{"formula": "Mg2HgZnS4 (magnesium mercury zinc sulfide)", "sg": "No. 121", "case": "(110) slab", "xc": "r2SCAN+rVV10", "surface energy [J/m2]": 0.64}